DFT results

Q: What does DFT (PBEsol) give for an ordered SrHf₀.₅Zr₀.₅O₃(100) slab (I4/m, tetragonal) (film 11.5 angstroms in thickness)?
A: The electron affinity χ is 2.17 eV.

Task: estimate the PBE+D3(BJ) result for an atomically thin sheet of ordered Mg₀.₅Cd₀.₅Cl₂ (P2/c, monoclinic) (thickness of 2 layers).
Answer: electron affinity χ 3.74 eV

Q: What does HSE06@PBE give for a (100)-oriented surface of low cristobalite (SiO₂) (film 7.6 angstroms in thickness)?
A: The electron affinity χ is 1.89 eV.
Experiment gives SiO2 (amorphous) an electron affinity of 0.9 eV (300 K, approximate).

Task: estimate the DFT (PBEsol) result for a Ga₃ScAl₂N₆(101̄0) slab (P31m, trigonal) (film 14.6 angstroms in thickness).
Answer: electron affinity χ 3.76 eV

Q: What does DFT (PBEsol) give for an ordered Ga₀.₈Al₀.₂P(100) slab (Imm2, orthorhombic) (film 3.9 angstroms in thickness)?
A: The electron affinity χ is 3.73 eV.

Q: What does DFT (PBE) give for an atomically thin sheet of SnZnSe₂ (R3m, rhombohedral) (thickness of 3 layers) (remark: doubtful)?
A: The electron affinity χ is 3.98 eV.

Task: estimate the DFT-LDA result for a TlGaTe₂(100) slab (I4/mcm, tetragonal) (film 8.4 angstroms in thickness).
Answer: electron affinity χ 4.83 eV

Q: What does DFT (PBE) give for the (100) surface of In2AlAs3 (I-4m2) (4.3 Å film)?
A: The electron affinity χ is 3.64 eV.